Relaxed structures from a DFT study of interstitial H at the In core of the Lomer edge dislocation in InP (F-43m)

They can include metastable forms and reference structures, such as a clean host or a free molecule. Learned potentials proposed many of the starting structures, and made any amorphous part.

The defect in the dipole's cell (HIn280P280, charge +1), relaxed in r2SCAN:
561
Lattice="20.6708 -20.9767 -2.0937 20.6722 20.9767 2.0832 0 0 16.707" pbc="T T T"
In 20.718 -18.757 0.001
P 22.893 -17.272 -0.014
P 18.741 -17.208 -0.005
In 21.266 -12.772 -0.006
In 25.4 -12.793 -0.007
In 17.208 -12.642 -0.004
In 13.134 -12.449 -0.003
P 23.348 -11.259 -0.007
P 27.556 -11.338 -0.007
P 19.285 -11.202 -0.005
P 11.023 -11.1 -0.003
P 15.231 -11.094 -0.004
In 8.953 -6.937 -0.002
In 13.076 -6.905 -0.003
In 17.182 -6.831 -0.004
In 21.195 -6.737 -0.006
In 25.352 -6.73 -0.007
In 29.578 -6.644 -0.007
In 33.797 -6.647 -0.008
P 6.917 -5.466 -0.002
P 10.999 -5.52 -0.003
P 15.102 -5.433 -0.003
P 19.117 -5.226 -0.005
P 23.231 -5.223 -0.006
P 27.411 -5.171 -0.007
P 35.965 -5.174 -0.009
P 31.689 -5.055 -0.008
In 5.135 -1.321 -0.001
In 9.606 -1.303 -0.003
In 12.357 -1.229 -0.003
In 1.5 -0.785 -0.001
In 16.305 -0.844 -0.004
In 20.471 -0.768 -0.005
In 24.684 -0.735 -0.006
In 38.684 -0.74 -0.01
In 28.968 -0.645 -0.007
In 34.416 -0.646 -0.009
P 20.237 -20.208 2.083
In 23.133 -15.785 2.078
In 19.005 -15.739 2.084
P 21.119 -14.254 2.079
P 25.282 -14.302 2.082
P 17.12 -14.078 2.084
In 19.294 -9.753 2.083
In 23.361 -9.754 2.081
In 27.546 -9.786 2.082
In 11.024 -9.698 2.086
In 15.212 -9.688 2.083
P 8.92 -8.333 2.089
P 13.114 -8.316 2.082
P 17.268 -8.253 2.084
P 25.448 -8.25 2.081
P 21.31 -8.217 2.082
P 29.619 -8.198 2.081
In 7.061 -4.082 2.095
In 10.989 -4.116 2.09
In 14.968 -4.016 2.084
In 18.888 -3.763 2.083
In 23.01 -3.737 2.082
In 27.257 -3.658 2.081
In 36.113 -3.663 2.08
In 31.687 -3.505 2.08
P 9.015 -2.567 2.11
P 12.951 -2.582 2.08
P 16.775 -2.279 2.083
P 20.873 -2.221 2.083
P 25.042 -2.206 2.082
P 38.329 -2.207 2.081
P 29.361 -2.114 2.081
P 34.018 -2.112 2.08
In 13.576 2.013 2.094
In 4.258 2.181 2.116
In 17.843 2.18 2.084
In 22.017 2.21 2.083
In 26.108 2.248 2.082
In 37.291 2.254 2.08
In 29.923 2.759 2.081
In 33.476 2.761 2.081
P 11.104 3.303 2.121
P 6.499 3.624 2.093
P 15.602 3.621 2.086
P 19.862 3.716 2.083
P 23.991 3.763 2.083
P 27.814 4.068 2.081
P 35.585 4.073 2.08
P 31.699 4.473 2.08
In 8.949 8.03 2.091
In 13.109 8.033 2.089
In 17.319 8.171 2.085
In 21.453 8.194 2.083
In 25.509 8.322 2.082
In 29.587 8.524 2.081
P 11.026 9.621 2.087
P 15.169 9.64 2.086
P 19.368 9.707 2.084
P 23.432 9.766 2.082
P 27.484 9.871 2.082
In 25.509 14.112 2.082
In 17.345 14.235 2.084
In 21.483 14.201 2.083
P 19.467 15.741 2.083
P 23.562 15.708 2.083
P 5.179 -2.414 2.222
In 8.664 2.181 2.197
In 20.706 -18.76 4.173
P 22.864 -17.256 4.17
P 18.733 -17.208 4.171
In 21.264 -12.773 4.169
In 25.396 -12.792 4.172
In 17.206 -12.642 4.172
In 13.135 -12.449 4.173
P 23.345 -11.257 4.17
P 27.552 -11.336 4.171
P 19.284 -11.202 4.171
P 11.023 -11.099 4.175
P 15.23 -11.093 4.171
In 8.956 -6.939 4.184
In 13.085 -6.911 4.171
In 17.184 -6.832 4.172
In 21.196 -6.738 4.17
In 25.353 -6.73 4.17
In 29.578 -6.643 4.169
In 33.799 -6.645 4.169
P 6.93 -5.464 4.195
P 11.008 -5.53 4.173
P 15.105 -5.433 4.172
P 19.12 -5.226 4.171
P 23.232 -5.223 4.17
P 27.411 -5.17 4.169
P 35.968 -5.173 4.169
P 31.69 -5.054 4.169
In 9.664 -1.204 4.185
In 12.401 -1.23 4.17
In 1.563 -0.775 4.179
In 5.743 -0.805 4.204
In 16.324 -0.849 4.175
In 20.477 -0.768 4.172
In 24.686 -0.735 4.171
In 38.701 -0.734 4.168
In 28.969 -0.645 4.17
In 34.42 -0.645 4.168
P 14.111 0.616 4.179
P 3.755 0.739 4.184
P 7.964 0.654 4.162
P 18.291 0.736 4.172
P 22.485 0.765 4.171
P 26.701 0.826 4.17
P 36.692 0.831 4.167
P 30.582 1.376 4.169
P 32.815 1.379 4.168
In 11.058 4.869 4.213
In 6.659 5.127 4.185
In 15.4 5.11 4.178
In 19.596 5.189 4.173
In 23.716 5.227 4.171
In 27.7 5.502 4.169
In 35.695 5.508 4.168
In 31.698 5.826 4.169
P 8.927 6.464 4.181
P 13.151 6.48 4.186
P 17.442 6.667 4.174
P 21.608 6.722 4.172
P 25.6 6.89 4.17
P 29.591 7.133 4.169
P 33.802 7.136 4.168
In 11.021 11.182 4.176
In 15.165 11.186 4.175
In 19.341 11.203 4.174
In 23.413 11.206 4.173
In 27.497 11.27 4.171
P 17.263 12.72 4.175
P 21.391 12.738 4.177
P 25.438 12.706 4.175
P 13.093 12.778 4.175
In 23.72 17.105 4.216
In 19.672 17.224 4.173
P 21.815 18.739 4.178
P 20.234 -20.207 6.26
In 23.126 -15.777 6.259
In 19.004 -15.74 6.26
P 25.281 -14.304 6.258
P 21.112 -14.248 6.26
P 17.119 -14.077 6.261
In 19.296 -9.755 6.26
In 23.361 -9.754 6.259
In 27.545 -9.785 6.258
In 11.028 -9.7 6.265
In 15.215 -9.689 6.26
P 8.924 -8.338 6.271
P 13.118 -8.318 6.26
P 17.271 -8.253 6.26
P 21.311 -8.217 6.259
P 25.447 -8.249 6.258
P 29.619 -8.196 6.258
In 11.018 -4.123 6.263
In 7.073 -4.021 6.266
In 14.981 -4.017 6.262
In 18.897 -3.766 6.261
In 23.014 -3.738 6.259
In 27.26 -3.658 6.258
In 36.124 -3.659 6.256
In 31.691 -3.505 6.257
P 9.069 -2.567 6.261
P 12.971 -2.577 6.261
P 5.267 -2.28 6.261
P 16.788 -2.28 6.262
P 20.879 -2.221 6.26
P 25.045 -2.206 6.259
P 38.344 -2.206 6.255
P 29.364 -2.113 6.258
P 34.024 -2.113 6.256
In 8.514 2.027 6.273
In 13.543 2.013 6.264
In 4.22 2.195 6.275
In 17.834 2.18 6.26
In 22.013 2.21 6.259
In 26.106 2.248 6.259
In 37.287 2.253 6.256
In 29.922 2.758 6.257
In 33.474 2.76 6.257
P 11.029 3.227 6.265
P 6.465 3.623 6.266
P 15.586 3.613 6.262
P 19.856 3.714 6.26
P 23.988 3.761 6.259
P 27.813 4.067 6.257
P 35.581 4.073 6.256
P 31.697 4.472 6.256
In 8.944 8.031 6.267
In 13.11 8.036 6.273
In 17.319 8.172 6.263
In 21.453 8.194 6.261
In 25.51 8.321 6.259
In 29.587 8.524 6.258
P 11.024 9.621 6.265
P 15.17 9.642 6.266
P 19.368 9.707 6.264
P 23.433 9.764 6.262
P 27.484 9.87 6.26
In 25.523 14.116 6.268
In 17.349 14.239 6.262
In 21.481 14.196 6.277
P 19.471 15.745 6.264
P 23.561 15.691 6.308
In 20.706 -18.759 8.347
P 22.864 -17.256 8.348
P 18.733 -17.208 8.349
In 25.396 -12.792 8.345
In 17.208 -12.642 8.349
P 23.345 -11.257 8.348
P 27.552 -11.336 8.345
P 15.232 -11.093 8.35
In 17.188 -6.833 8.349
In 21.2 -6.74 8.348
In 25.355 -6.73 8.347
In 29.581 -6.643 8.346
In 33.804 -6.643 8.345
P 19.124 -5.228 8.349
P 23.235 -5.223 8.348
P 27.414 -5.17 8.346
P 35.974 -5.171 8.345
P 31.694 -5.054 8.346
In 16.322 -0.847 8.349
In 20.476 -0.768 8.348
In 24.686 -0.735 8.347
In 38.702 -0.734 8.344
In 28.969 -0.645 8.346
In 34.421 -0.645 8.345
P 14.109 0.62 8.35
P 18.29 0.736 8.348
P 22.484 0.766 8.348
P 26.701 0.826 8.347
P 36.691 0.83 8.344
P 30.581 1.376 8.346
P 32.814 1.379 8.345
In 15.389 5.106 8.349
In 19.591 5.187 8.348
In 23.715 5.225 8.347
In 27.7 5.501 8.346
In 35.695 5.508 8.344
In 31.698 5.825 8.345
P 17.434 6.661 8.348
P 21.605 6.718 8.348
P 25.6 6.887 8.346
P 29.591 7.131 8.345
P 33.803 7.135 8.344
In 19.698 17.235 8.349
In 21.265 -12.773 8.35
In 13.138 -12.452 8.35
P 19.285 -11.202 8.35
P 11.027 -11.104 8.351
In 8.954 -6.923 8.351
In 13.09 -6.914 8.35
P 11.017 -5.531 8.35
P 6.935 -5.439 8.351
P 15.11 -5.434 8.35
In 9.659 -1.218 8.35
In 12.397 -1.224 8.35
In 1.571 -0.761 8.353
In 5.735 -0.844 8.352
P 7.942 0.625 8.351
P 3.762 0.736 8.353
In 11.026 4.823 8.351
In 6.658 5.122 8.352
P 8.923 6.458 8.351
P 13.128 6.457 8.35
In 11.021 11.185 8.351
In 15.169 11.193 8.351
In 19.343 11.203 8.355
In 23.418 11.206 8.351
In 27.501 11.268 8.351
P 17.268 12.724 8.351
P 21.395 12.735 8.364
P 25.444 12.704 8.357
P 13.095 12.78 8.351
In 23.82 17.212 8.353
P 21.838 18.754 8.351
P 20.237 -20.208 10.437
In 23.133 -15.785 10.44
In 19.006 -15.739 10.436
P 21.119 -14.253 10.44
P 25.283 -14.302 10.435
P 17.121 -14.077 10.438
In 19.295 -9.753 10.438
In 23.362 -9.755 10.437
In 27.547 -9.786 10.434
In 11.028 -9.7 10.437
In 15.215 -9.689 10.439
P 8.924 -8.338 10.432
P 13.118 -8.317 10.441
P 17.27 -8.252 10.439
P 25.449 -8.25 10.436
P 21.312 -8.217 10.438
P 29.621 -8.198 10.434
In 11.018 -4.123 10.438
In 7.073 -4.021 10.437
In 14.981 -4.017 10.439
In 18.897 -3.766 10.436
In 23.014 -3.738 10.436
In 27.261 -3.658 10.435
In 36.124 -3.66 10.433
In 31.691 -3.505 10.434
P 9.069 -2.567 10.439
P 12.971 -2.577 10.439
P 5.267 -2.28 10.443
P 16.788 -2.28 10.436
P 20.879 -2.221 10.437
P 25.045 -2.206 10.436
P 38.344 -2.206 10.432
P 29.364 -2.113 10.435
P 34.024 -2.113 10.433
In 8.514 2.027 10.43
In 13.543 2.013 10.435
In 4.22 2.195 10.431
In 17.834 2.179 10.436
In 22.013 2.21 10.436
In 26.106 2.248 10.436
In 37.287 2.253 10.431
In 29.922 2.758 10.434
In 33.474 2.761 10.433
P 11.028 3.227 10.437
P 6.465 3.623 10.438
P 15.586 3.613 10.437
P 19.856 3.714 10.437
P 23.988 3.761 10.436
P 27.813 4.068 10.435
P 35.581 4.073 10.433
P 31.697 4.472 10.434
In 8.944 8.031 10.435
In 13.109 8.036 10.428
In 17.315 8.167 10.436
In 21.453 8.19 10.436
In 25.51 8.316 10.435
In 29.591 8.52 10.435
P 11.024 9.621 10.437
P 15.169 9.641 10.434
P 19.365 9.699 10.437
P 23.433 9.758 10.435
P 27.487 9.863 10.435
In 25.531 14.136 10.435
In 17.359 14.243 10.438
In 21.515 14.232 10.437
P 23.597 15.745 10.436
P 19.483 15.751 10.437
In 20.718 -18.757 12.519
P 22.893 -17.272 12.532
P 18.741 -17.208 12.525
In 21.266 -12.772 12.526
In 25.401 -12.793 12.524
In 17.208 -12.642 12.527
In 13.135 -12.449 12.527
P 23.349 -11.259 12.525
P 27.556 -11.338 12.523
P 19.285 -11.202 12.527
P 11.024 -11.099 12.527
P 15.231 -11.093 12.528
In 8.956 -6.939 12.519
In 13.085 -6.91 12.529
In 17.184 -6.831 12.527
In 21.197 -6.738 12.526
In 25.354 -6.73 12.524
In 29.579 -6.644 12.522
In 33.799 -6.646 12.521
P 6.929 -5.464 12.508
P 11.008 -5.53 12.528
P 15.105 -5.432 12.528
P 19.12 -5.226 12.527
P 23.233 -5.223 12.525
P 27.412 -5.171 12.523
P 35.967 -5.173 12.52
P 31.691 -5.055 12.522
In 9.664 -1.204 12.515
In 12.401 -1.23 12.53
In 1.563 -0.775 12.527
In 5.743 -0.805 12.501
In 16.324 -0.849 12.524
In 20.477 -0.768 12.525
In 24.686 -0.735 12.524
In 38.7 -0.734 12.52
In 28.969 -0.645 12.523
In 34.42 -0.645 12.521
P 14.111 0.616 12.52
P 3.755 0.739 12.521
P 7.964 0.654 12.541
P 18.291 0.736 12.525
P 22.485 0.766 12.524
P 26.702 0.826 12.524
P 36.692 0.832 12.521
P 30.582 1.376 12.523
P 32.815 1.38 12.522
In 11.058 4.868 12.489
In 6.659 5.127 12.519
In 15.399 5.108 12.521
In 19.595 5.187 12.525
In 23.716 5.225 12.525
In 27.702 5.501 12.524
In 35.696 5.507 12.522
In 31.7 5.825 12.523
P 8.927 6.464 12.522
P 13.15 6.479 12.515
P 17.44 6.664 12.525
P 21.608 6.718 12.525
P 25.601 6.887 12.525
P 29.593 7.131 12.524
P 33.804 7.135 12.523
In 11.022 11.182 12.525
In 15.167 11.187 12.524
In 19.342 11.202 12.519
In 23.418 11.206 12.52
In 27.501 11.268 12.519
P 17.265 12.721 12.524
P 21.394 12.734 12.509
P 25.444 12.704 12.514
P 13.095 12.778 12.526
In 19.698 17.235 12.525
In 23.82 17.212 12.519
P 21.838 18.754 12.522
P 5.179 -2.414 14.483
In 8.664 2.181 14.506
P 20.213 -20.193 14.613
In 23.14 -15.779 14.613
In 19.009 -15.739 14.614
P 21.122 -14.253 14.613
P 25.294 -14.307 14.612
P 17.123 -14.079 14.615
In 19.294 -9.753 14.614
In 23.362 -9.754 14.613
In 27.547 -9.787 14.612
In 11.024 -9.698 14.615
In 15.212 -9.687 14.616
P 8.92 -8.333 14.614
P 13.114 -8.316 14.618
P 17.269 -8.253 14.615
P 25.449 -8.25 14.612
P 21.311 -8.217 14.614
P 29.62 -8.198 14.611
In 7.061 -4.082 14.607
In 10.989 -4.116 14.611
In 14.968 -4.016 14.617
In 18.888 -3.763 14.614
In 23.01 -3.737 14.613
In 27.258 -3.658 14.612
In 36.113 -3.663 14.609
In 31.687 -3.506 14.611
P 9.015 -2.567 14.591
P 12.951 -2.581 14.621
P 16.775 -2.278 14.616
P 20.873 -2.221 14.614
P 25.042 -2.206 14.613
P 38.329 -2.207 14.607
P 29.362 -2.113 14.611
P 34.018 -2.112 14.61
In 13.576 2.013 14.606
In 4.258 2.181 14.589
In 17.843 2.18 14.613
In 22.016 2.209 14.613
In 26.108 2.248 14.613
In 37.292 2.253 14.608
In 29.924 2.758 14.611
In 33.477 2.76 14.611
P 11.103 3.303 14.581
P 6.499 3.625 14.611
P 15.601 3.62 14.614
P 19.862 3.715 14.614
P 23.991 3.762 14.614
P 27.815 4.068 14.612
P 35.585 4.073 14.61
P 31.7 4.472 14.611
In 8.949 8.03 14.612
In 13.109 8.033 14.611
In 17.32 8.171 14.612
In 21.454 8.194 14.612
In 25.51 8.321 14.611
In 29.588 8.524 14.611
P 11.027 9.621 14.614
P 15.17 9.64 14.613
P 19.369 9.707 14.611
P 23.433 9.764 14.61
P 27.485 9.87 14.611
In 25.523 14.116 14.603
In 17.348 14.238 14.613
In 21.481 14.196 14.596
P 19.47 15.744 14.609
P 23.561 15.691 14.564
P 14.079 0.612 16.703
P 3.758 0.744 16.706
P 18.281 0.734 16.702
H 6.95 0.782 16.705
P 22.481 0.764 16.702
P 26.7 0.826 16.701
P 36.686 0.835 16.697
P 8.369 0.915 16.705
P 30.581 1.376 16.699
P 32.814 1.38 16.699
In 11.05 4.861 16.704
In 6.674 5.12 16.705
In 15.402 5.111 16.703
In 19.597 5.189 16.702
In 23.717 5.227 16.701
In 27.701 5.503 16.7
In 35.697 5.508 16.699
In 31.699 5.826 16.699
P 8.932 6.465 16.705
P 13.148 6.473 16.704
P 17.443 6.667 16.702
P 21.609 6.722 16.701
P 25.601 6.89 16.7
P 29.592 7.133 16.7
P 33.804 7.135 16.699
In 11.021 11.181 16.704
In 15.165 11.186 16.703
In 19.341 11.203 16.701
In 23.413 11.206 16.698
In 27.498 11.27 16.699
P 17.263 12.72 16.702
P 21.391 12.738 16.696
P 25.439 12.706 16.696
P 13.093 12.777 16.703
In 23.72 17.105 16.656
In 19.672 17.223 16.7
P 21.814 18.739 16.695
